compound  symmetry  theory  E_form(RPA) of the compound, normalized to one In atom [eV]
hexagonal Ni2In  P63/mmc  derived from the RPA on formation and cohesion (on PBEsol's orbitals)  -0.10
CoSn-type InNi  -  derived from the RPA on formation and cohesion (on PBEsol's orbitals)  -0.39
B2 InPd  -  derived from the RPA on formation and cohesion (on PBEsol's orbitals)  -1.18